Q: What does MACE-MPA-0 (machine-learned potential) give for trigonal CoCuIn3 (P3m1, #156) (biaxial ε∥ = +1%, (11-20) plane)?
A: The volume is 18.8 Å3/atom.

Task: estimate the DFT-PBE result for cubic Pt7Au (Fm-3m, #225).
Answer: volume 15.8 Å3/atom